First-principles data

ωB97M-V/C-PCM//B3LYP-D4 gives the aqueous oxidation of the Si-Si bond of SiH3-SiH3 (a cluster model of silicon) by H2O2 (4 further explicit waters, etchant at 1 mol/L, an alternative to the lowest path found, multistep oxidation) (remark: this method missed its lab check) a maximum Gibbs energy rise from the reactants or any minimum to a later transition state at 25 °C of 134.6 kJ mol⁻¹.
r2SCAN-D4/SMD//B3LYP-D4 predicts that the HF/H$_{3}$PO$_{4}$-driven aqueous cleavage of the Si-N bond in the SiO_xN_y model cluster Si(OSiH$_{3}$)$_{3}$-NHSiH$_{3}$ (reactants plus 3 explicit H2O, preformed etchant complex conc. 1 M, associative mechanism) (remark: this method missed its lab check; ωB97M-V's Si-N barriers are far below those from measured etch rates) has a maximum Gibbs energy rise from the reactants or any minimum to a later transition state at 25 °C of 50.8 kJ mol⁻¹ and a base-10 logarithm of the per-bond Eyring rate in s⁻¹ at 25 °C and a pre-associated etchant concentration of 1 mol L⁻¹ of 3.9.
LC-ωPBE-D3(BJ)/SMD//B3LYP-D4 predicts that the aqueous cleavage of the Si-As bond of SiH2(OH)-AsH2 (a cluster model of arsenic-doped silicon) by F⁻ with NH4⁺ (3 further explicit waters, etchant at 1 mol/L, its parts already together, associative path) (remark: this method missed its lab check) has a maximum Gibbs energy rise from the reactants or any minimum to a later transition state at 25 °C of 44.7 kJ mol⁻¹ and a base-10 logarithm of the per-bond Eyring rate in s⁻¹ at 25 °C and a pre-associated etchant concentration of 1 mol L⁻¹ of 5.0.
ωB97M-V/C-PCM//B3LYP-D4 gives the aqueous cleavage of the Si-O bond of SiF-O at a corner of the cage Si4O6, whose other corners bear H (a cluster model of SiO2) by water (helped by H3PO4) (3 additional explicit H₂O, etchant at 1 mol L⁻¹, alternative pathway (associative) rather than the lowest found) (remark: this method missed its lab check) a maximum Gibbs energy rise from the reactants or any minimum to a later transition state at 25 °C of 51.6 kJ mol⁻¹.
r2SCAN-D4/SMD//B3LYP-D4 gives the aqueous oxidation of the Ge-Si bond of GeH2(OH)-SiH3 (a cluster model of SiGe) by H2O2 with F⁻ (3 further explicit waters, etchant at 1 mol/L, its parts already together, multistep oxidation) (remark: this method missed its lab check; ωB97M-V's barriers for Ge and SiGe are far above those from measured etch rates) a maximum Gibbs energy rise from the reactants or any minimum to a later transition state at 25 °C of 57.9 kJ mol⁻¹ and a base-10 logarithm of the per-bond Eyring rate in s⁻¹ at 25 °C and a pre-associated etchant concentration of 1 mol L⁻¹ of 2.6.
LC-ωPBE-D3(BJ)/SMD//B3LYP-D4 gives aqueous-phase scission of the tungsten–oxygen bond in WO$_{2}$(OH)-OWO$_{2}$OH (a molecular model for WO$_{3}$) by HF (1 further explicit water, etchant at 1 M, pathway in which the metal is attacked first by the new group) (remark: this method missed its lab check; the vibrations don't confirm a saddle; the metal has fewer neighbors than in many solids, so may react far more easily than its film; the metal may hold too few waters; ωB97M-V's barriers on metals are below measured ones; forms with a further bridge, which can be much lower, were left out) a maximum Gibbs energy rise from the reactants or any minimum to a later transition state at 25 °C of 51.7 kJ mol⁻¹ and a log10 k (Eyring, per bond, k in s⁻¹, 25 °C, 1 M etchant) of 3.7.
r2SCAN-D4/SMD//B3LYP-D4 gives the Si-H bond of Si(OSiH$_{3}$)(SiH$_{3}$)$_{2}$-H, a model cluster for native silicon oxide, oxidized by aqueous H$_{2}$O$_{2}$ with added NH$_{3}$ (3 extra explicit H2O, preassociated etchant at 1 mol/L, multistep oxidation) (remark: this method missed its lab check) a maximum Gibbs energy rise from the reactants or any minimum to a later transition state at 25 °C of 32.1 kJ mol⁻¹ and a base-10 logarithm of the per-bond Eyring rate in s⁻¹ at 25 °C and a pre-associated etchant concentration of 1 mol L⁻¹ of 7.2.
LC-ωPBE-D3(BJ)/SMD//B3LYP-D4 gives the aqueous-phase scission of the Si–Si bond in SiH$_{3}$-SiH$_{3}$ (a molecular model of silicon) by HF (1 M etchant, 6 more waters treated explicitly, associative channel) (remark: this method missed its lab check) a maximum Gibbs energy rise from the reactants or any minimum to a later transition state at 25 °C of 110.9 kJ mol⁻¹ and a log10 k (Eyring, per bond, k in s⁻¹, 25 °C, 1 M etchant) of -6.6.
PBE0-D3(BJ)/SMD//B3LYP-D4 gives the cleavage of the Ge–O bond by HF in water for the Ge(OH)$_{3}$-OSiH$_{3}$ cluster model of oxidized SiGe (1 M etchant, 4 more waters treated explicitly, associative channel) (remark: this method missed its lab check) a maximum Gibbs energy rise from the reactants or any minimum to a later transition state at 25 °C of 39.1 kJ mol⁻¹ and a log10 k (Eyring, per bond, k in s⁻¹, 25 °C, 1 M etchant) of 6.0.
LC-ωPBE-D3(BJ)/SMD//B3LYP-D4 predicts that the aqueous cleavage of the Si-H bond of Si(OSiH3)(SiH3)2-H (a cluster model of silicon's native oxide) by water (helped by NH3) (3 further explicit waters, etchant at 1 mol/L, associative path) (remark: this method missed its lab check) has a maximum Gibbs energy rise from the reactants or any minimum to a later transition state at 25 °C of 64.7 kJ mol⁻¹ and a log10 k (Eyring, per bond, k in s⁻¹, 25 °C, 1 M etchant) of 1.5.
PBE0-D3(BJ)/SMD//B3LYP-D4 gives the reaction in which OH⁻ cleaves the Ge–N bond of GeF$_{3}$-NH$_{2}$, a model fragment of an oxidised germanium nitride surface, in an aqueous medium (3 additional explicit H₂O, etchant at 1 mol L⁻¹, alternative pathway (associative) rather than the lowest found) (remark: this method missed its lab check) a maximum Gibbs energy rise from the reactants or any minimum to a later transition state at 25 °C of 46.7 kJ mol⁻¹.
LC-ωPBE-D3(BJ)/SMD//B3LYP-D4 predicts that the oxidation of the Ge–Si bond in the SiGe cluster model Ge(SiH$_{3}$)(OH)$_{2}$-SiH$_{3}$ by HO$_{2}$⁻ in water (1 further explicit water, etchant at 1 mol/L, a second alternative to the lowest path found, multistep oxidation) (remark: this method missed its lab check; rough, as a constrained structure stands in for a saddle; with so few waters the barrier may be far off; ωB97M-V's barriers for Ge and SiGe are far above those from measured etch rates) has a maximum Gibbs energy rise from the reactants or any minimum to a later transition state at 25 °C of 49.9 kJ mol⁻¹.
r2SCAN-D4/SMD//B3LYP-D4 predicts that the Si–N bond-breaking reaction between HF and Si(NH$_{2}$)$_{3}$-NH$_{2}$ (silicon nitride in the cluster approximation) under aqueous conditions (4 additional explicit H₂O, etchant at 1 mol L⁻¹, alternative pathway (associative) rather than the lowest found) (remark: this method missed its lab check; ωB97M-V's Si-N barriers are far below those from measured etch rates) has a maximum Gibbs energy rise from the reactants or any minimum to a later transition state at 25 °C of 27.4 kJ mol⁻¹.
LC-ωPBE-D3(BJ)/SMD//B3LYP-D4 predicts that OH⁻-driven scission of the Hf–O bond of Hf(OH)$_{3}$–OY(OH)$_{2}$(H$_{2}$O), a cluster model of doped or mixed HfO$_{2}$, in aqueous solution (hydrolysis in 1 M etchant with 3 extra explicit solvent waters) (remark: this method missed its lab check; the metal has fewer neighbors than in many solids, so may react far more easily than its film; the metal may hold too few waters; ωB97M-V's barriers on metals are below measured ones; forms with a further bridge, which can be much lower, were left out) has a maximum Gibbs energy rise from the reactants or any minimum to a later transition state at 25 °C of 63.8 kJ mol⁻¹ and a log10 k (Eyring, per bond, k in s⁻¹, 25 °C, 1 M etchant) of 1.6.
PBE0-D3(BJ)/SMD//B3LYP-D4 predicts that the aqueous oxidation of the Si-Ge bond of SiH2-Ge on an edge of a ten-atom cage cut from silicon and capped with H, as on a (100) face, with Si elsewhere (a cluster model of SiGe) by peracetic acid (3 additional explicit water molecules, 1 M etchant, single-step oxidation) (remark: this method missed its lab check; a structure keeps a stray imaginary mode; ωB97M-V's barriers for Ge and SiGe are far above those from measured etch rates) has a maximum Gibbs energy rise from the reactants or any minimum to a later transition state at 25 °C of 102.0 kJ mol⁻¹ and a log10 k (Eyring, per bond, k in s⁻¹, 25 °C, 1 M etchant) of -5.1.
ωB97M-V/C-PCM//B3LYP-D4 predicts that NH$_{3}$-assisted hydrolysis of the Ge–Si bond in the SiGe cluster model Ge(SiH$_{3}$)$_{2}$(OH)-SiH$_{3}$ in aqueous solution (3 added explicit waters, c(etchant) = 1 mol/L, direct no-adduct path instead of the lowest path located) (remark: this method missed its lab check; rough, as a constrained structure stands in for a saddle; ωB97M-V's barriers for Ge and SiGe are far above those from measured etch rates) has a maximum Gibbs energy rise from the reactants or any minimum to a later transition state at 25 °C of 130.1 kJ mol⁻¹.